DFT results

Compound  Symmetry  Theory  Density of states within about 0.2 eV of the Fermi energy [states/eV per atom]
BaCuSi  P6_3/mmc  r2SCAN+SOC  0.649